First-principles data

Au2Pd3Sn2 (C2/m), (001) surface, 13.1 Å film / r²SCAN / density of states N(E) averaged over approximately EF ± 0.2 eV: 0.367 states/eV per atom
Cu2CsCl2I (P21/m) / r²SCAN / formation enthalpy: -1.1 eV atom⁻¹
Mg2C (dimagnesium carbide) (Fm-3m), Sn_Mg center, 1 in every 32 substituted / HSE06 (remark: doubtful) / total magnetic moment per cell: 0.500 μ_B / largest atomic spin magnetic moment: 0.048 μ_B
In5Rh (Pmma), Zn_In center (site 1 of 4), 1 in every 20 substituted / HSE06 / density of states N(E) averaged over approximately EF ± 0.4 eV: 0.307 states/eV per atom
Ag5IrSc6 (Cmmm) / r2SCAN+D3(BJ)+SOC / theoretical band gap: 0.0 eV
CoPt2Ni2 (I4mm), Pb substituting for Pt (next to 4 Co, 4 Ni and 4 Pt), 1 in 10 / r2SCAN+rVV10 (remark: doubtful: it includes the strain energy of another functional's geometry) / substitutional energy: 1.2 eV
Pt2Ni3B2 (C2/m), (110) surface, 8.4 Å film / r²SCAN / density of states N(E) averaged over approximately EF ± 0.2 eV: 0.578 states/eV per atom
Al5NiSc3 (P-62m), (10-10) surface, 11.6 Å thick layer / PBEsol / work function Φ: 3.8 eV
ZnAu3 (P-6m2), (11-20) surface, 4.4 Å thick layer / PBEsol / surface energy γ: 1.2 J m-2
NiTiO3 (nickel titanate) (R3c), As_O center, 1 in every 24 substituted / BEEF-vdW (remark: not the ground state) / total magnetic moment per cell: 14.99 μ_B / largest atomic spin magnetic moment: 1.535 μ_B
SrMg6Ga2 (P4/mmm), Cd substituting for Mg (site 1 of 3), 1 in 24 / HSE06 / density of states N(E) averaged over approximately EF ± 0.4 eV: 0.329 states/eV per atom
Sn2Ir2Ba (Cmme), Ga_Sn center (4-fold site), 1 in every 12 substituted / vdW-DF-cx / density of states N(E) averaged over approximately EF ± 0.4 eV: 0.585 states/eV per atom
GaBa2AsP (Pmmn), (100) surface, 8.6 Å thick layer / HSE06 / ionization potential: 4.1 eV
Bi3SeS3 (P21/m), P_Se center, 1 in every 4 substituted / r²SCAN (remark: doubtful) / substitutional energy: 0.4 eV
Mg6SeSTe4 (Cm) / WC / electron effective mass: 0.19 m_0
InZrTe (I4/mmm) / HSE12s / density of states N(E) averaged over approximately EF ± 0.2 eV: 0.401 states/eV per atom
Mo4W3Nb4 (C2/m) / SOGGA / density of states N(E) averaged over approximately EF ± 0.4 eV: 0.547 states/eV per atom
ZnAcPO (P4/nmm), (100) surface, 10.2 Å thick layer / HSE06 / theoretical band gap: 1.7 eV
Y8As4P3S (R-3m), V_Y^{0} center (next to 3 As, 2 P and 1 S), simulation box of 32 atoms / HSE06 / density of states N(E) averaged over approximately EF ± 0.4 eV: 0.169 states/eV per atom
calcium metagermanate perovskite (Pnma), Pb_Ge center, 1 in every 8 substituted / PBEsol / substitutional energy: 3.5 eV
Cu12PtNi3 (Im-3m) / PBEsol / density of states N(E) averaged over approximately EF ± 0.4 eV: 0.675 states/eV per atom / mixing enthalpy with respect to Pm-3m PtCu3 and Pm-3m NiCu3: 6.552 meV atom⁻¹
Cu5Pt4 (I4/mmm), (001) surface, 3.8 Å thick layer / HSE06 / density of states N(E) averaged over approximately EF ± 0.2 eV: 0.514 states/eV per atom
AlAg (Fmm2), Pb_Ag center (site 2 of 4), 1 in every 12 substituted / HISS / density of states N(E) averaged over approximately EF ± 0.4 eV: 0.314 states/eV per atom
Cu3SrSi2 (P63/mmc), (10-10) surface, 10.4 Å thick layer / r²SCAN / work function Φ: 4.0 eV